optPBE-vdW gives a substitutional C impurity at the N site (4-fold site) in LaZrTaN3 (lanthanum zirconium tantalum nitride) (P2_1/m, #11) (on 1 of 12 sublattice sites) a substitution energy of 2.2 eV.

HSE06+D3(BJ) predicts that Hf5S7Se3 (Cm, #8) (remark: doubtful: it includes the strain energy of another functional's geometry) has a formation energy of -1.8 eV/atom.

hybrid DFT (HSE06) predicts that the (100) surface plane of Cd2Hg2ZnTe5 (cadmium mercury zinc telluride) (I-4m2, #119) (4.5 Å thick film) has an electron affinity of 3.4 eV.

DFT (r2SCAN) predicts that the (100) surface of Pd4AuIn (C2/m) (16.8 Å film) (remark: doubtful) has a density of states within about 0.2 eV of the Fermi level of 0.447 states/eV per atom.

r²SCAN+D3(BJ)-ATM predicts that a substitutional Br impurity at the O site in Cs4RuO4 (cesium ruthenium oxide) (I4/m, #87) (on 1 of 16 sublattice sites) (remark: not the ground state; doubtful: the moment doesn't fit the electron count, so bands are partly filled on this k-mesh) has a net spin moment of the cell of 7.788 μB and a largest spin moment on one atom of 1.253 μB.

DFT (r2SCAN) gives a substitutional Al impurity at the Cr site in rock-salt chromium nitride (6.25% Al-doped) (remark: not the ground state) a density of states within about 0.4 eV of the Fermi level of 0.424 states/eV per atom, a spin polarisation near the Fermi level of 84.10 %, a net spin moment of the cell of 44.12 μB and a largest spin moment on one atom of 2.633 μB.

hybrid DFT (HSE06) predicts that the (110) surface plane of Nb-Rh-Co-Ga compound NbRhCoGa (F-43m, #216) (6.4 Å thick film) (remark: doubtful) has a work function of 4.4 eV.

PBEsol+DMFT gives the Mn-Al-Ga compound Mn2Al5Ga (Pnnm, #58) a largest lasting moment of a d shell in the paramagnet of 0.775 μB, a largest instantaneous moment of a d shell of 1.995 μB and a mass enhancement of the quasiparticles of 1.813.

DFT (PBEsol) predicts that the (11-20) surface plane of MgHg3ZnTe5 (magnesium mercury zinc telluride) (R3m, #160) (9.1 Å thick film) has a calculated smallest direct gap of 1.048 eV.

DFT (r2SCAN) predicts that Sn5CdTe6 (tin cadmium telluride) (C2/m, #12) has a mean distance from Te to its 6 nearest neighbours of 3.162 Å.

hybrid DFT (HSE06) gives Ti on a lattice site in body-centered cubic vanadium (on 1 of 32 sublattice sites) a substitution energy of 0.3 eV.

SevenNet-0 (machine-learned potential) predicts that LaBiO2Se (P21/m) has a formation energy of -2.1 eV/atom.

hybrid DFT (HSE06) predicts that a substitutional Ga impurity at the Al site (site 1 of 4) in Al4In2As3Sb3 (Cm, #8) (4.17% Ga-doped) has a calculated widest gap near the Fermi level of 0.989 eV and a calculated gap between filled and empty levels of 0.989 eV.

vdW-DF2 gives Ca substituting for Na in Fr2NaRhF6 (Fm-3m) (1 in 4) a net spin moment of the cell of 0.999 μB and a largest spin moment on one atom of 0.279 μB.

SevenNet-l3i5 (machine-learned potential) gives Ta2Hf2C3 (tantalum hafnium carbide) (C2/m, #12) a volume of 13 Å³/atom.

PET-OMat-S (machine-learned potential) predicts that a neutral Ir vacancy in Ir2PdSi2 (P4/mbm) (40-atom cell, from the pure elements) has a formation energy of 1.1 eV.

HISS gives a (100)-oriented slab of W-Co compound WCo3 (~8 Å slab cut parallel to {0001} of the hexagonal parent structure, with Ir occupying the outermost Co sites) (remark: doubtful) a work function of 5.4 eV.

r²SCAN+D3(BJ) gives a substitutional P impurity at the Se site (site 4 of 5) in Zr2Hf2S3Se5 (P1, #1) (on 1 of 10 sublattice sites) a calculated widest gap near the Fermi level of 0.223 eV and a calculated gap between filled and empty levels of 0.000 eV.

DFT (LDA) gives a substitutional Cl impurity at the Se site (next to 1 Cr, 3 Na and 2 Sc) in Na2ScCrSe4 (sodium scandium chromium selenide) (P2/m, #10) (on 1 of 16 sublattice sites) a net spin moment of the cell of 13 μB and a largest spin moment on one atom of 3.507 μB.

HSEsol predicts that the (100) surface plane of Mn-Au-Ag compound MnAuAg (I4mm, #107) (8.3 Å thick film) has a calculated band gap of 0.0 eV.

hybrid DFT (HSE06) predicts that the (11-20) surface plane of CsInVCl6 (cesium indium vanadium chloride) (P312, #149) (9.8 Å thick film) (remark: not the ground state; doubtful: the result may owe much to the strain of another method's geometry) has a net magnetic moment of 0.3 μB/atom.

HSEsol gives the (110) surface of NbPd2 (I4/mmm) (7.1 Å film) a work function of 4.7 eV.

rMS-RPBEl predicts that the MnP-type tungsten phosphide (010) surface (6.5 Å thick film) has a work function of 4.4 eV.

DFT (PBEsol) gives a (001)-oriented slab of Sc3Se (scandium selenide) (approx. thickness 8 Å, Er instead of the outermost Sc) a work function of 2.8 eV.